Simulation summary

Sc_Al–V_N complex at the 180° (21$\bar{3}$0) domain wall in wurtzite AlN, IDB*, kink density 1 per 2.5 cells, wall displacement via kink migration, defect charge state q = +1, located at (0.333, 0.667, 0) and (0.667, 0.333, 0) in the non-polar reference (parent) cell, wall coverage one per 82 Å² / HSE06 on r²SCAN+rVV10 geometries (remark: not checked against measurements; uncorrected for its images' field, which can attract the wall) / defect binding energy at the domain wall, where positive values favor binding: 0.371 eV / abs(ΔE) between the two domains: 0.000 eV
a-InGaZnO (In:Ga:Zn = 4:2:3) with one O atom replaced by N, oxygen position formerly bound to one zinc (2.08 Å) and three indium atoms (2.11, 2.18, 2.21 Å) / DD-PBE0 (remark: a learned potential made the glass; not checked against measurements, and a related check on crystals missed; a single hole may be bound too weakly; one site in one model) / (1+/0) CTL below the CBM: 1.22 eV / (0/1−) CTL below the CBM: 1.02 eV / (1+/0) CTL above the VBM: 1.73 eV / (0/1−) CTL above the VBM: 1.92 eV
antipolar Pbca Hf$_{0.5}$Zr$_{0.5}$O$_{2}$ co-doped with 6.25% Y and 6.25% Sc on the cation sublattice and charge-compensated by 3.12% vacancies on the O sublattice, fully relaxed, single Hf$_{14}$Zr$_{14}$Y$_{2}$Sc$_{2}$O$_{62}$ SQS / HSE06 on r²SCAN+rVV10 geometries (remark: not checked against measurements) / theoretical band gap (counting any defect levels): 5.31 eV
Ni2Al3 (P-3m1), interstitial N / RPBE + defect scattering theory (remark: not checked against measurements) / orientationally averaged specific residual resistivity (dilute limit): 27.0 μΩ cm per at.%
amorphous Al$_{2}$O$_{3}$ film with TaN(001) top and bottom electrodes and 4.8 × 10¹⁴ cm⁻² of extra oxygen, N atom (bonded to 1 Al at 1.99 Å and 5 Ta at 2.19 to 2.28 Å; in the electrode's outer plane) in a stack / LAK ΔSCF on r²SCAN geometries (remark: atoms' shifts narrowly missed their lab check; one small model of the interface; the stack has a lower, rebuilt form) / XPS binding energy of N 1s with respect to the Fermi level, calibrated to a single experimental line: 397.62 eV / E$_{B}$(N 1s) − mean E$_{B}$(N 1s, electrode interior): -0.49 eV
clean Mo(110) surface, (diisopropylamino)silane adsorbed on a full inhibitor layer of aniline (bound by aniline → C6H6N* + ½ H2; 2.6 per nm²), 1.54 nm² surface unit cell / transition-state theory on optB88-vdW//r²SCAN+rVV10 (remark: not checked against measurements; with estimated vibrations) / Arrhenius desorption activation energy of the intact molecule at 250 °C: 0.61 eV / log10 of the rate coefficient for molecular desorption in s⁻¹ at 150 °C: 10.3 / log10 of the rate coefficient for molecular desorption in s⁻¹ at 250 °C: 11.8 / log10 of the rate coefficient for molecular desorption in s⁻¹ at 350 °C: 12.7
rutile TiO$_{2}$ (P4$_{2}$/mnm, No. 136), Cu incorporated on the Ti sublattice (Cu$_\text{Ti}$), charge 0, spin 3/2, about C1 symmetry, nucleus: Ti with 6 O at 1.88 to 2.10 Å, 3.49 Å from the atom with the most spin / PBEsol on HSE06 geometries (remark: not checked against measurements; a lower, rearranged state exists) / ⁴⁷Ti QCC: -15.0 MHz
gas-phase dissociative electron attachment e⁻ + Zr(NH2)3(NMe2) → Zr(NH2)3 + NMe2⁻ / B2GP-PLYP-D3(BJ)//ωB97X-D3(BJ) (remark: not checked against measurements) / minimum energy thermochemically required for the reaction at 0 K: 3.37 eV